| formula | case | theory | length of the newly formed Si–O bond in the product [angstrom] |
|---|---|---|---|
| (101) face of α-cristobalite (SiO2) bearing 4.9 single silanols (≡Si–OH) per square nanometre | reaction O-H* + SiH2(NHtBu)2 → O-SiH(NHtBu)2* + H2 (first ligand exchange), lateral cell size 1.63 nm² | r²SCAN+rVV10 | 1.63 |